| compound | space group | case | functional | remark | result |
|---|---|---|---|---|---|
| the aqueous cleavage of the Si-F bond of Si(SiH3)3-F (a cluster model of silicon after a halogen's etch) by OH⁻ | - | 3 further explicit waters, etchant at 1 mol/L, associative path | DLPNO-CCSD(T)/CBS//B3LYP-D4 plus ωB97M-V/SMD solvation | this method missed its lab check; the change with temperature is unreliable; rough, as its top isn't a saddle | log10 of the per-bond transition state theory rate in s⁻¹ at 80 °C in 1 M etchant 7.3 |
| Mg2Pb | Pnma | r2SCAN structure, axes b < a < c | LAK + Boltzmann transport with a constant relaxation time | the same calculation in r2SCAN missed its lab check on Hall coefficients for a constant mean free path; a component's sign depends on the scattering that is assumed | ordinary Hall effect (OHE) coefficient in a weak a-axis magnetic field at 295 K (negative for electrons) -3.12 ×10⁻¹⁰ m³/C; weak-field ordinary Hall coefficient at 295 K with the magnetic field along the b axis -15.1 ×10⁻¹⁰ m³/C; low-field ordinary Hall coefficient RH at 295 K for B ∥ c -4.81 ×10⁻¹⁰ m³/C; orientationally averaged weak-field ordinary Hall coefficient at 295 K -7.69 ×10⁻¹⁰ m³/C |
| LaAg2In | Fm-3m | r2SCAN structure | PBEsol + Boltzmann transport with a constant mean free path | the same calculation in r2SCAN missed its lab check; the lattice has imaginary phonons at 295 K in one or more functionals | Hall carrier density at 295 K from the absolute value of the average Hall coefficient 1.56 ×10²² cm⁻³; Hall mobility per nanometre of carrier mean free path (T = 295 K) 2.17 cm²/(V s) |
| AlN | P63mc | In on Al's site at the I2 stacking fault on (0001), charge 0 | r²SCAN | not checked against measurements | E_seg at the site nearest the fault plane, negative for binding -0.180 eV; Δγ per 1% of sites (dilute random solution estimate) -2.5 mJ/m² |
| cubic Al | Fm-3m, cubic | [100] tensile deformation with full transverse and shear relaxation | GGA-PBEsol | not checked against measurements; in r2SCAN an instability sets in before the peak | engineering strain corresponding to the ideal tensile strength 37.5 % |
| amorphous indium gallium zinc oxide with an atomic ratio of In:Ga:Zn = 1:1:4 | - | O atom (bonded to 1 In, 1 Ga and 2 Zn; 2.86 Å from the defect) at an O vacancy (charge 0; the missing O was bonded to 1 In, 1 Ga and 1 Zn; nearest metals In at 1.1 Å, Zn at 1.8 Å, Ga at 2.9 Å, Zn at 3.1 Å and Zn at 3.3 Å) | r²SCAN | not checked against measurements; a learned potential made the glass; with the core hole its sign may differ | O 1s binding energy shift without final-state effects, relative to the O average in the defect-free film 0.36 eV; initial-state chemical shift of the O 1s XPS binding energy from the same atom's defect-free value 0.15 eV |
| bare Ir(111) surface | - | C atom (bonded to H, 2 C and Ir; one of 6 alike) of intact adsorbed (1,3-cyclohexadiene)(methylcyclopentadienyl)iridium, surface concentration Γ = 0.98 nm⁻² | r²SCAN on r²SCAN+rVV10 geometries | partly dissociated, with a bond stretched by over 18% | C Bader charge (ground state) -0.08 e; final-state partial charge on C from Bader analysis, including the charge of the core hole -1.13 e; Bader electrons gained by the adsorbate upon core-hole creation (overestimates the charge transfer) 0.85; difference between the highest and lowest initial-state C 1s shifts of like atoms 0.37 eV |
| bare TiN (100) substrate | - | O atom (bonded to C, and to Ti of the surface) of intact adsorbed butanal, surface concentration Γ = 0.86 nm⁻² | PBEsol ΔSCF on r²SCAN+rVV10 geometries | its lab check passed, but had no case like this | O 1s binding energy (referenced to the Fermi level, calibrated to one measured line) 530.62 eV |
| reaction Ta(N(CH3)2)5(g) + 2 SiH4(g) → TaSi2(s) + 5 HCN(g) + 9 H2(g) + 5 CH3(g) | - | - | r²SCAN+rVV10//rev-vdW-DF2 | this method missed its lab check, putting depositions too far uphill | reaction energy (electronic) 18.21 eV; ΔG_rxn (200 °C, each gas at 1 bar) 4.93 eV; ΔG_rxn (300 °C, each gas at 1 bar) 2.64 eV; ΔG_rxn (400 °C, each gas at 1 bar) 0.32 eV |
| an isolated pair of neutral Te and Ta atoms | - | lowest electronic state found, spin-unrestricted | scalar-relativistic ωB97M-V | unlike r2SCAN's | net number of unpaired spins at a separation of 0.4 Å 3 |
| amorphous InGaZnO4 (a-InGaZnO4) | - | O atom (bonded to 2 Ga and 1 Zn at 1.81 to 1.96 Å), pristine, quenched model 3 | HSE06 on r²SCAN geometries | such values missed their lab check; a learned potential made the glass | ¹⁷O quadrupolar coupling constant C_Q 6.04 MHz |
| zb-Zn0.67Mg0.33O:Be with Be on 16.7% of cation sites | - | zero pressure, one Zn24Mg16Be8O48 SQS | r²SCAN | the same calculation in HSE06 missed its lab check | computed electronic band gap (counting any defect levels) 2.45 eV |